First-principles data

ClFO6Sc2Se2 (Pm) by DFT (r2SCAN) (remark: doubtful: the cell and its end members may not have kept one structure) → energy of mixing ΔE_mix (reference states: ScSeO3F and ScSeO3Cl, both in space group P-1) 52.74 meV atom⁻¹